{"compound": "clean Ir(111)", "system": "Ir atom (bonded to 5 C, and to 3 Ir of the surface) of intact adsorbed (1,3-cyclohexadiene)(methylcyclopentadienyl)iridium, surface concentration Γ = 0.98 nm⁻²", "method": "PBEsol ΔSCF on r²SCAN+rVV10 geometries", "remark": "its lab check passed, but had no case like this; partly dissociated, with a bond stretched by over 18%; less sure for a transition metal in a compound", "BE(Ir 4f7/2) relative to the Fermi edge with single-line experimental calibration [eV]": 60.78, "Ir 4f7/2 CLS relative to the substrate component [eV]": -0.02}